DFT results

We ran DFT (PBEsol) on Mg3W2N6 (space group No. 139) and found that its density is 6.613 g/cm³, its mean distance to the nearest neighbour is 1.953 Å, its lattice constant a is 3.855 Å, its lattice constant c is 17.73 Å and its mean distance from the Mg site to its first shell of neighbours is 2.357 Å.